Q: What does r²SCAN+rVV10 give for the band of the symmetric Hf-Cl stretch of Cl bonded to Hf (one mode per cell) at the reacting site after the step Si-H* + HfCl4 → Si-HfCl3* + HCl on (111) face of silicon with one hydrogen atom chemisorbed on each outermost atom (1.2 nm² supercell) (remark: the product may have lower forms)?
A: The d_avg of the bonds involved in the stretching mode is 2.298 Å and the Cartesian interatomic force constant along the bond is 16.4 eV/Å².

Q: What does ωB97M-V//ωB97X-D3(BJ) give for dissociative ionization of gaseous PtI by electron impact to give Pt + I⁺ + 2 e⁻ (remark: not checked against measurements; includes a large, rough spin-orbit shift; a ground state's spin is unsure)?
A: The minimum energy thermochemically required for the reaction at 0 K is 12.83 eV.

Q: What does LAK on r²SCAN geometries give for an In atom (neighbours O at 2.10, 2.11, 2.13, 2.15, 2.26 and 2.29 Å; nearest metal Zn at 2.81 Å; 4.74 Å from the defect) at an O vacancy (charge +1; the missing O was bonded to 1 In, 1 Ga and 2 Zn; nearest metals Zn at 1.9 Å, Zn at 1.9 Å, Ga at 2.0 Å, In at 2.4 Å and In at 3.3 Å) in non-crystalline In–Ga–Zn oxide with [In]:[Ga]:[Zn] = 2:3:1 (remark: not checked against measurements; a learned potential made the glass; the structure isn't a minimum in HSE06; the isotropic part lacks core polarization; this form is never the stable one in HSE06)?
A: The ¹¹⁵In isotropic hyperfine coupling constant is 51.2 MHz, the ¹¹⁵In HFCC (smallest-magnitude principal component) is 49.0 MHz, the A_mid(¹¹⁵In) (hyperfine principal value of intermediate magnitude) is 49.3 MHz and the ¹¹⁵In HFCC (largest-magnitude principal component) is 55.3 MHz.

Task: estimate the transition-state theory on rev-vdW-DF2//r²SCAN+rVV10 result for the reaction [C5H7O2]* + HfCp2Me2 → Me* + [C5H7O2]Hf(C5H5)2Me* (HfCp2Me2 = bis(cyclopentadienyl)dimethylhafnium) at a full inhibitor layer of acetylacetone (enol) (bound by Hacac + OH* → C5H7O2* + H2O; 3.3 per nm²), less one molecule per cell, on non-crystalline HfO2 with 6.7 surface OH groups per square nanometer (in-plane cell area 1.19 nm², pressure of the gas 10 Pa) (remark: not checked against measurements; an unconfirmed saddle; one patch of a glass that a learned potential made; with estimated vibrations).
Answer: Arrhenius activation energy of the reaction from the adsorbed state at 250 °C 1.49 eV, base-10 logarithm of the unimolecular rate constant from the adsorbed state in s⁻¹ at 250 °C -3.1 and lg(r_f / s⁻¹) per site, reverse reaction excluded, T = 250 °C -12.7